Relaxed structures from a DFT study of these cases:
- the reaction In* + F* + Htfac(g) → In(tfac)* + HF(g) (tfac = trifluoroacetylacetonate) at a top In atom (originally bonded to 6 F) on InF3(01-12)
- the reaction In(tfac)* + 2 F* → In vacancy + InF2(tfac)(g) (tfac = trifluoroacetylacetonate) at a top In atom (originally bonded to 6 F) on InF3(01-12)
- the reaction In* + 3 F* → In vacancy + InF3(g) at a top In atom (originally bonded to 6 F) on InF3(01-12)
- the reaction In* + 3 F* + Htfac(g) → In vacancy + InF2(tfac)(g) + HF(g) (tfac = trifluoroacetylacetonate) at a top In atom (originally bonded to 6 F) on InF3(01-12)
- the vacancy left by removing a top In atom (originally bonded to 6 F) and 3 F on InF3(01-12)
- the etch reaction InF3(s) + Htfac(g) → InF2(tfac)(g) + HF(g) (tfac = trifluoroacetylacetonate) of bulk InF3 (R-3c)
- a top In atom (originally bonded to 6 F) carrying 1 tfac (the surface has 1 F fewer; tfac = trifluoroacetylacetonate) on InF3(01-12)

They can include metastable forms and reference structures, such as a clean host or a free molecule. Learned potentials proposed many of the starting structures, and made any amorphous part.

A slab (C5F74H4In24O2), relaxed in r2SCAN+rVV10 with the first 24 atoms held:
109
Lattice="11.4597 0 0 5.7299 10.2496 0 0 0 30" pbc="T T F"
F 4.925 1.24 6.003
F 10.655 1.24 6.003
F 7.801 6.435 6
F 13.531 6.436 6
F 10.554 8.828 6.565
F 16.284 8.828 6.565
F 7.689 9.105 6.56
F 13.419 9.105 6.56
F 5.389 3.709 6.727
F 11.118 3.709 6.727
F 2.524 3.971 6.723
F 8.254 3.971 6.723
In 0.406 0.037 7.272
In 6.136 0.037 7.272
F 1.966 1.437 7.312
F 7.696 1.437 7.312
In 3.796 2.465 7.317
In 9.526 2.465 7.317
In 6.662 5.218 7.319
In 12.392 5.218 7.319
F 4.825 6.239 7.313
F 10.555 6.239 7.314
In 9 7.645 7.278
In 14.73 7.645 7.277
F 4.724 0.991 8.48
F 10.465 0.995 8.484
F 7.563 6.715 8.463
F 13.273 6.731 8.459
F 9.615 8.357 9.144
F 15.365 8.375 9.119
F 6.77 9.557 9.117
F 12.499 9.591 9.125
F 3.731 3.348 9.192
F 9.451 3.336 9.203
F 6.615 4.321 9.196
F 12.348 4.3 9.183
F 5.858 6.793 10.536
F 2.994 0.884 10.566
F 8.749 0.873 10.632
F 14.536 5.906 10.573
F 11.572 6.763 10.555
F 5.975 1.771 10.686
F 11.673 1.758 10.72
F 8.775 5.94 10.658
In 4.104 2.552 11.091
In 9.82 2.579 11.12
In 6.93 5.117 11.111
In 12.693 5.1 11.083
In 9.803 7.667 11.123
In 15.516 7.651 11.082
In 6.939 10.234 11.08
In 12.674 10.241 11.106
F 13.647 8.45 11.454
F 5.094 4.295 11.592
F 10.843 4.309 11.598
F 7.984 8.534 11.612
F 16.606 9.343 11.575
F 10.855 9.392 11.584
F 2.325 3.435 11.66
F 8.045 3.472 11.682
F 1.435 0.668 13.044
F 4.287 1.794 13.034
F 13.079 5.843 12.988
F 7.208 5.905 13.035
F 4.408 6.816 12.971
F 7.116 0.665 13.076
F 9.94 1.878 13.094
F 10.098 6.987 13.059
F 12.085 3.379 13.736
F 14.858 9.184 13.67
F 6.36 3.461 13.756
F 9.275 9.278 14.113
F 12.079 8.625 14.723
F 6.103 8.757 14.675
F 3.452 3.988 14.79
In 13.033 4.881 14.837
In 4.31 7.701 14.836
In 4.907 2.488 14.893
In 10.562 2.615 14.942
In 7.185 5.011 14.903
In 13.48 10.145 14.904
In 7.608 10.217 14.92
F 9.032 4.022 14.979
In 10.21 7.676 15.04
F 11.302 5.93 15.208
F 14.211 6.455 15.494
F 8.444 6.56 15.499
F 6.121 0.975 15.645
F 3.243 1.435 15.594
F 8.971 1.423 15.619
F 5.625 6.271 15.563
F 11.729 1.044 15.656
F 6.066 3.737 16.197
F 11.918 3.665 16.209
F 14.739 8.974 16.175
O 8.354 9.091 16.545
O 10.725 7.861 17.088
H 6.022 9.614 17.492
H 5.93 7.848 17.627
C 7.901 8.579 17.617
C 6.461 8.741 17.975
C 10.078 7.586 18.141
C 8.755 7.844 18.457
F 11.405 5.711 18.669
H 6.32 8.798 19.053
C 10.959 6.868 19.177
H 8.371 7.483 19.398
F 12.022 7.623 19.482
F 10.311 6.592 20.319

A slab (C5F74H4In24O2), relaxed in r2SCAN+rVV10 with the first 24 atoms held:
109
Lattice="11.4597 0 0 5.7299 10.2496 0 0 0 30" pbc="T T F"
F 4.925 1.24 6.003
F 10.655 1.24 6.003
F 7.801 6.435 6
F 13.531 6.436 6
F 10.554 8.828 6.565
F 16.284 8.828 6.565
F 7.689 9.105 6.56
F 13.419 9.105 6.56
F 5.389 3.709 6.727
F 11.118 3.709 6.727
F 2.524 3.971 6.723
F 8.254 3.971 6.723
In 0.406 0.037 7.272
In 6.136 0.037 7.272
F 1.966 1.437 7.312
F 7.696 1.437 7.312
In 3.796 2.465 7.317
In 9.526 2.465 7.317
In 6.662 5.218 7.319
In 12.392 5.218 7.319
F 4.825 6.239 7.313
F 10.555 6.239 7.314
In 9 7.645 7.278
In 14.73 7.645 7.277
F 4.721 0.987 8.478
F 10.474 1.014 8.49
F 7.552 6.73 8.46
F 13.287 6.72 8.459
F 9.636 8.384 9.116
F 15.351 8.368 9.13
F 6.77 9.618 9.15
F 12.473 9.555 9.122
F 3.716 3.335 9.201
F 9.434 3.345 9.191
F 6.605 4.317 9.19
F 12.363 4.295 9.184
F 5.837 6.772 10.535
F 11.587 6.756 10.504
F 3.008 0.868 10.622
F 8.72 0.857 10.585
F 8.774 5.911 10.604
F 14.511 5.908 10.616
F 5.952 1.752 10.678
F 11.682 1.744 10.78
In 4.095 2.558 11.105
In 9.804 2.551 11.085
In 6.93 5.109 11.105
In 12.67 5.088 11.1
In 9.805 7.634 11.056
In 15.511 7.649 11.098
In 12.651 10.224 11.09
In 6.957 10.224 11.162
F 10.804 4.305 11.528
F 7.978 8.463 11.532
F 13.651 8.462 11.499
F 5.09 4.296 11.594
F 10.861 9.328 11.626
F 16.606 9.334 11.582
F 2.325 3.446 11.704
F 8.03 3.45 11.657
F 7.116 0.682 13.043
F 4.313 1.79 13.041
F 7.234 5.905 13.018
F 13.002 5.875 13.016
F 4.386 6.836 13
F 10.186 6.828 12.951
F 9.886 1.862 13.056
F 1.46 0.56 13.152
F 11.978 3.5 13.684
F 14.945 9.226 13.698
F 6.353 3.482 13.751
F 9.026 9.093 14.025
F 12.091 8.625 14.62
F 3.393 3.923 14.829
In 10.235 7.62 14.843
F 6.159 8.648 14.831
In 4.92 2.489 14.896
In 10.518 2.614 14.889
F 9.063 4.088 14.918
In 13.01 4.888 14.85
In 7.188 5.028 14.901
In 4.317 7.704 14.885
In 13.493 10.161 14.854
In 7.607 10.137 15.116
F 11.63 1.026 15.479
F 11.424 6.095 15.51
F 5.562 6.177 15.531
F 14.219 6.436 15.505
F 8.462 6.583 15.451
F 6.115 0.938 15.634
F 3.327 1.343 15.611
F 8.892 1.483 15.6
F 6.111 3.695 16.198
F 11.892 3.653 16.169
F 14.641 8.957 16.177
O 9.731 8.788 16.509
O 7.368 9.89 17.211
H 12.099 8.229 17.262
C 10.222 9.224 17.595
C 11.642 8.932 17.958
H 12.211 9.866 17.951
C 8.072 10.212 18.212
C 9.413 9.975 18.465
F 12.477 1.829 18.767
H 11.705 8.533 18.971
C 1.513 0.695 19.28
H 4.107 0.083 19.39
F 6.213 10.184 19.673
F 2.224 1.017 20.372

A slab (C5F74H4In24O2), relaxed in r2SCAN+rVV10 with the first 24 atoms held:
109
Lattice="11.4597 0 0 5.7299 10.2496 0 0 0 30" pbc="T T F"
F 4.925 1.24 6.003
F 10.655 1.24 6.003
F 7.801 6.435 6
F 13.531 6.436 6
F 10.554 8.828 6.565
F 16.284 8.828 6.565
F 7.689 9.105 6.56
F 13.419 9.105 6.56
F 5.389 3.709 6.727
F 11.118 3.709 6.727
F 2.524 3.971 6.723
F 8.254 3.971 6.723
In 0.406 0.037 7.272
In 6.136 0.037 7.272
F 1.966 1.437 7.312
F 7.696 1.437 7.312
In 3.796 2.465 7.317
In 9.526 2.465 7.317
In 6.662 5.218 7.319
In 12.392 5.218 7.319
F 4.825 6.239 7.313
F 10.555 6.239 7.314
In 9 7.645 7.278
In 14.73 7.645 7.277
F 4.726 0.991 8.48
F 10.466 0.998 8.485
F 7.558 6.719 8.462
F 13.274 6.727 8.46
F 9.617 8.361 9.139
F 15.361 8.365 9.126
F 6.771 9.565 9.12
F 12.496 9.582 9.123
F 3.729 3.347 9.194
F 9.451 3.342 9.199
F 6.612 4.323 9.197
F 12.349 4.294 9.179
F 11.575 6.765 10.547
F 2.996 0.886 10.568
F 8.742 0.878 10.618
F 8.776 5.937 10.646
F 14.538 5.911 10.58
F 5.86 6.795 10.551
F 5.973 1.772 10.683
F 11.678 1.761 10.724
In 4.104 2.555 11.094
In 9.82 2.578 11.111
In 6.933 5.117 11.112
In 12.693 5.101 11.074
In 9.803 7.664 11.114
In 15.518 7.654 11.1
In 6.943 10.236 11.088
In 12.671 10.241 11.1
F 13.651 8.459 11.473
F 5.096 4.295 11.597
F 10.844 4.308 11.591
F 7.985 8.529 11.605
F 10.855 9.387 11.584
F 16.603 9.355 11.569
F 2.328 3.441 11.666
F 8.046 3.47 11.677
F 4.287 1.787 13.035
F 13.07 5.844 12.981
F 7.223 5.893 13.038
F 4.397 6.831 12.994
F 10.087 6.969 13.045
F 1.451 0.659 13.053
F 7.116 0.669 13.067
F 9.932 1.878 13.083
F 12.078 3.37 13.731
F 14.893 9.198 13.691
F 6.36 3.45 13.758
F 9.251 9.258 14.123
F 6.132 8.729 14.645
F 12.061 8.615 14.667
F 3.445 3.964 14.798
In 13.036 4.87 14.818
In 4.907 2.473 14.894
In 10.552 2.603 14.933
In 7.183 5.001 14.906
In 4.322 7.709 14.875
In 13.467 10.131 14.888
In 7.599 10.205 14.941
F 9.033 4.018 14.997
In 10.204 7.654 15.02
F 11.297 5.909 15.196
F 5.608 6.233 15.538
F 14.211 6.439 15.494
F 8.447 6.546 15.515
F 6.107 0.948 15.646
F 11.706 1.026 15.625
F 3.246 1.413 15.606
F 8.955 1.415 15.605
F 6.072 3.711 16.202
F 11.915 3.658 16.207
F 14.669 8.949 16.182
O 8.366 9.069 16.574
O 10.792 7.836 17.048
F 5.736 8.475 17.508
C 8.086 8.628 17.732
F 0.827 0.093 18.24
C 10.26 7.561 18.159
C 6.706 9.013 18.274
C 8.929 7.878 18.522
H 11.291 5.838 18.797
C 11.143 6.865 19.146
H 12.124 7.341 19.148
H 8.582 7.577 19.498
F 6.498 8.604 19.529
H 10.725 6.845 20.15

A slab (C5F74H4In24O2), relaxed in r2SCAN+rVV10 with the first 24 atoms held:
109
Lattice="11.4597 0 0 5.7299 10.2496 0 0 0 30" pbc="T T F"
F 4.925 1.24 6.003
F 10.655 1.24 6.003
F 7.801 6.435 6
F 13.531 6.436 6
F 10.554 8.828 6.565
F 16.284 8.828 6.565
F 7.689 9.105 6.56
F 13.419 9.105 6.56
F 5.389 3.709 6.727
F 11.118 3.709 6.727
F 2.524 3.971 6.723
F 8.254 3.971 6.723
In 0.406 0.037 7.272
In 6.136 0.037 7.272
F 1.966 1.437 7.312
F 7.696 1.437 7.312
In 3.796 2.465 7.317
In 9.526 2.465 7.317
In 6.662 5.218 7.319
In 12.392 5.218 7.319
F 4.825 6.239 7.313
F 10.555 6.239 7.314
In 9 7.645 7.278
In 14.73 7.645 7.277
F 4.737 1.002 8.483
F 10.461 1.001 8.487
F 7.555 6.721 8.464
F 13.279 6.723 8.458
F 15.352 8.344 9.138
F 9.635 8.375 9.12
F 6.779 9.595 9.127
F 12.489 9.575 9.127
F 3.726 3.35 9.196
F 9.44 3.352 9.19
F 6.606 4.308 9.189
F 12.36 4.306 9.188
F 11.586 6.778 10.518
F 3.003 0.886 10.573
F 8.716 0.891 10.609
F 8.783 5.917 10.616
F 14.527 5.925 10.615
F 5.856 6.782 10.575
F 5.961 1.764 10.707
F 11.701 1.78 10.714
In 4.091 2.563 11.097
In 9.831 2.569 11.086
In 6.942 5.1 11.095
In 12.683 5.115 11.095
In 9.8 7.649 11.077
In 15.525 7.661 11.127
In 6.946 10.243 11.117
In 12.662 10.235 11.102
F 10.824 4.32 11.548
F 7.967 8.488 11.512
F 13.666 8.483 11.532
F 16.56 9.414 11.497
F 5.106 4.291 11.609
F 10.863 9.347 11.602
F 2.337 3.475 11.699
F 8.056 3.456 11.68
F 4.277 1.787 13.033
F 7.262 5.844 13.027
F 13.006 5.924 13.003
F 10.177 6.842 12.978
F 4.345 6.885 13.041
F 7.077 0.612 13.098
F 1.506 0.716 13.052
F 9.982 1.865 13.055
F 12.044 3.544 13.708
F 6.34 3.374 13.768
F 14.968 9.304 13.764
F 9.165 9.143 13.856
F 6.253 8.643 13.993
In 4.852 2.432 14.911
In 10.617 2.596 14.89
F 3.365 3.892 14.923
F 9.072 3.997 14.928
In 7.197 4.923 14.873
In 13.053 4.982 14.851
In 10.149 7.646 14.879
In 4.503 7.843 14.908
F 11.941 8.715 14.892
In 7.562 10.004 14.888
In 13.479 10.163 14.928
F 14.351 6.488 15.449
F 11.788 1.019 15.547
F 3.243 1.232 15.543
F 11.405 6.134 15.451
F 5.697 6.236 15.497
F 8.497 6.472 15.485
F 9.024 1.426 15.615
F 6.156 1.017 15.705
F 6.026 3.718 16.197
F 11.916 3.709 16.175
F 14.627 8.963 16.219
O 8.899 8.909 16.344
O 6.092 8.765 16.451
F 10.872 7.694 17.604
C 6.275 8.371 17.632
C 8.724 8.636 17.592
H 5.016 6.722 17.95
H 15.677 8.278 18.155
C 7.551 8.447 18.267
C 10.053 8.494 18.33
C 5.14 7.733 18.357
F 10.657 9.682 18.444
H 7.612 8.197 19.315
H 5.321 7.653 19.426
F 9.941 7.963 19.547
